First-principles data

Task: estimate the r2SCAN result for a P-on-N substitution next to an interstitial F atom in wurtzite GaN (#186) (charge -1, Cs symmetry, local vibrational mode: the 4th highest of 9, mostly of atoms other than the defect's F, in a phonon gap) (remark: its lab check passed, but had no case like this; the structure may be metastable in r2SCAN).
Answer: Δω<sub>harm</sub> (¹⁴N → ¹⁵N at an N site 2.40 Å from the defect F) -12.2 cm^-1

Task: estimate the r2SCAN result for a Cu-on-Zn substitution next to an interstitial Li atom in B4 ZnO (charge +1, C1 symmetry, local vibrational mode: the highest of 2, mainly a stretch of O-Li) (remark: its lab check passed, but had no case like this; may lie within the host's longitudinal optical band).
Answer: isotope shift Δω of the harmonic mode frequency for the ⁶Li defect relative to the ⁷Li defect 22.4 cm^-1 and harmonic isotopic shift on replacing ¹⁶O with ¹⁸O at a site 1.88 Å from the defect's Li -9.7 cm^-1

Q: What does r2SCAN give for a Si-on-Zr substitution next to a Si-on-Zr substitution in monoclinic ZrO<sub>2</sub> (#14) (charge +1, C1 symmetry, local vibrational mode: the 2nd highest of 3) (remark: its lab check passed, but had no case like this)?
A: The isotopic shift of the harmonic frequency on replacing both ²⁸Si atoms of the defect with ³⁰Si is -13.5 cm^-1.

Task: estimate the r2SCAN result for N on O's site next to Sr on Hf's site in HfO2 (Pca21) (charge +2, at a 3-fold site of O, C1 symmetry, local vibrational mode: the highest of 2) (remark: its lab check passed, but had no case like this).
Answer: ν<sub>harm</sub>(¹⁵N) − ν<sub>harm</sub>(¹⁴N) for isotopic substitution of the defect N -21.5 cm^-1 and harmonic isotopic shift on replacing ¹⁶O with ¹⁸O at a site 1.35 Å from the defect's N -17.6 cm^-1

Task: estimate the r2SCAN result for an interstitial F atom next to an interstitial O atom in zinc-blende SiGe (an ordered alloy, charge +1, Cs symmetry, local vibrational mode: the 3rd highest of 5, mainly a stretch of Ge-O).
Answer: ν<sub>harm</sub>(¹⁸O) − ν<sub>harm</sub>(¹⁶O) for isotopic substitution of the defect O -19.0 cm^-1 and Δω<sub>harm</sub> (²⁸Si→³⁰Si, one Si at 1.61 Å from defect O) -5.4 cm^-1

Task: estimate the r2SCAN result for an interstitial H atom next to an interstitial H atom in tetragonal SnO (charge +2, C1 symmetry, local vibrational mode: the 2nd highest of 6, mainly a stretch of O-H) (remark: the structure may be metastable in r2SCAN).
Answer: isotope shift of the harmonic frequency on replacing both H atoms of the defect with D -881.9 cm^-1, H/D wavenumber ratio in the harmonic approximation on deuteration of both of the defect's hydrogen atoms 1.373 and harmonic isotopic shift on replacing ¹⁶O with ¹⁸O at a site 0.99 Å from the defect's H -10.8 cm^-1

Task: estimate the r2SCAN result for a Be-on-Ga substitution next to a Si-on-Ga substitution in zinc-blende GaAs (charge 0, Cs symmetry, local vibrational mode: the 4th highest of 6).
Answer: harmonic vibrational frequency shift on substituting ³⁰Si for the defect's ²⁸Si -10.2 cm^-1

Q: What does r2SCAN give for C on N's site next to Li on Al's site in wurtzite AlN (P63mc) (charge -2, C3v symmetry, local vibrational mode: the only one, mostly of atoms other than the defect's C and Li, in a phonon gap) (remark: its lab check passed, but had no case like this)?
A: The harmonic isotopic shift Δν relative to ¹²C on ¹³C labeling of the defect's C atom is -0.6 cm^-1.